Computed values

| Formula | Space group | System | Functional | Result |
|---|---|---|---|---|
| Si | Fd-3m | recoiling Si atom, bonded to 4 Si, 144-atom cell at 0 K, kicked about 3° off [-3-1-1], 57° from pointing at a bonded neighbour, on a line that passes 0.2 Å from the Si atom 4.5 Å ahead, one trajectory after a recoil of 22.6 eV | r2SCAN molecular dynamics | time of the highest potential energy 89.1 fs; distance of the struck atom from its site (at the highest potential energy) 3.00 Å; closest Si-Si approach in the cell 1.63 Å |
| hexagonal aluminum nitride (AlN) | P63mc, #186 | recoil event initiated on the aluminum sublattice, wurtzite structure, bonded to 4 N, 192-atom cell at 0 K, kicked about 3° off the line of one of its bonds, away from that neighbour, 67° from pointing at a bonded neighbour, 72° from the c axis, on a line that passes 1.3 Å from the Al atom 4.2 Å ahead, one trajectory after a recoil of 29.7 eV | r2SCAN molecular dynamics | time of the highest potential energy 60.6 fs; distance of the struck atom from its site (at the highest potential energy) 3.34 Å; closest Al-Al approach in the cell 1.82 Å; closest Al-N approach in the cell 1.59 Å; closest N-N approach in the cell 2.59 Å |
| Ge | Fd-3m | recoiling Ge atom, bonded to 4 Ge, 144-atom cell at 0 K, kicked about 3° off [-1-1-1], 69° from pointing at a bonded neighbour, on a line that passes 2.1 Å from the Ge atom 4.2 Å ahead, one trajectory after a recoil of 9.95 eV | r2SCAN molecular dynamics | time of the highest potential energy 164.5 fs; distance of the struck atom from its site (at the highest potential energy) 4.00 Å; closest Ge-Ge approach in the cell 2.31 Å |
| alumina (Al2O3) | - | recoil event initiated on the aluminum sublattice, corundum structure, bonded to 6 O, 190-atom cell at 0 K, kicked along [1 -0.1 -0.9 0.02], 42° from pointing at a bonded neighbour, on a line that passes 0.5 Å from the Al atom 2.8 Å ahead, one trajectory after a recoil of 88.7 eV | r2SCAN molecular dynamics | time of the highest potential energy 53.4 fs; distance of the struck atom from its site (at the highest potential energy) 2.90 Å; closest Al-Al approach in the cell 1.15 Å; closest Al-O approach in the cell 1.14 Å; closest O-O approach in the cell 1.60 Å |
| hafnium oxide (HfO2) | - | recoil event initiated on the oxygen sublattice, monoclinic baddeleyite structure, axes a < b < c, β = 99°, bonded to 3 Hf, 192-atom cell at 0 K, kicked along [-1 -0.35 0.36], 68° from pointing at a bonded neighbour, on a line that passes 0.8 Å from the Hf atom 3.5 Å ahead, one trajectory after a recoil of 35.7 eV | r2SCAN molecular dynamics | time of the highest potential energy 25.6 fs; distance of the struck atom from its site (at the highest potential energy) 3.11 Å; closest Hf-Hf approach in the cell 2.88 Å; closest Hf-O approach in the cell 1.40 Å; closest O-O approach in the cell 1.23 Å |
| cubic magnesium oxide (MgO) | Fm-3m, #225 | recoil event initiated on the oxygen sublattice, bonded to 6 Mg, 184-atom cell at 0 K, kicked along [0.59 -0.85 -1], 46° from pointing at a bonded neighbour, on a line that passes 0.8 Å from the Mg atom 3.5 Å ahead, one trajectory after a recoil of 35.7 eV | r2SCAN molecular dynamics | time of the highest potential energy 66.0 fs; distance of the struck atom from its site (at the highest potential energy) 3.07 Å; closest Mg-Mg approach in the cell 2.02 Å; closest Mg-O approach in the cell 1.26 Å; closest O-O approach in the cell 1.21 Å |
| Si3N4 | - | recoiling N atom, β-Si3N4 structure, off the threefold axes, bonded to 3 Si, 182-atom cell at 0 K, kicked along [-0.5 1 -0.5 -0.02], 62° from pointing at a bonded neighbour, on a line that passes 0.0 Å from the N atom 4.8 Å ahead, one trajectory after a recoil of 29.7 eV | r2SCAN molecular dynamics | time of the highest potential energy 42.0 fs; distance of the struck atom from its site (at the highest potential energy) 2.27 Å; closest N-N approach in the cell 1.24 Å; closest N-Si approach in the cell 1.20 Å; closest Si-Si approach in the cell 2.25 Å |
| silica (SiO2) | - | recoil event initiated on the silicon sublattice, α-quartz structure, bonded to 4 O, 180-atom cell at 0 K, kicked about 3° off the line of one of its bonds, towards that neighbour, 3° from pointing at a bonded neighbour, 109° from the c axis, on a line that passes 0.1 Å from the O atom 1.6 Å ahead, one trajectory after a recoil of 29.7 eV | r2SCAN molecular dynamics | time of the highest potential energy 56.7 fs; distance of the struck atom from its site (at the highest potential energy) 0.60 Å; closest O-O approach in the cell 1.74 Å; closest O-Si approach in the cell 1.14 Å; closest Si-Si approach in the cell 2.41 Å |
| cubic GeSi | F-43m, #216 | recoil event initiated on the silicon sublattice, bonded to 4 Ge, 144-atom cell at 0 K, kicked along [1 1 0.17], 28° from pointing at a bonded neighbour, on a line that passes 0.5 Å from the Si atom 3.9 Å ahead, one trajectory after a recoil of 22.6 eV | r2SCAN molecular dynamics | time of the highest potential energy 143.2 fs; distance of the struck atom from its site (at the highest potential energy) 4.78 Å; closest Ge-Ge approach in the cell 2.15 Å; closest Ge-Si approach in the cell 1.62 Å; closest Si-Si approach in the cell 2.06 Å |
| hexagonal silicon carbide (SiC) | P63mc, #186 | recoil event initiated on the silicon sublattice, 4H polytype, on one of the polytype's inequivalent sites, bonded to 4 C, 192-atom cell at 0 K, kicked about 3° off the line of one of its bonds, away from that neighbour, 69° from pointing at a bonded neighbour, 69° from the c axis, on a line that passes 1.6 Å from the C atom 3.2 Å ahead, one trajectory after a recoil of 24.8 eV | r2SCAN molecular dynamics | time of the highest potential energy 48.5 fs; distance of the struck atom from its site (at the highest potential energy) 3.01 Å; closest C-C approach in the cell 2.65 Å; closest C-Si approach in the cell 1.62 Å; closest Si-Si approach in the cell 1.97 Å |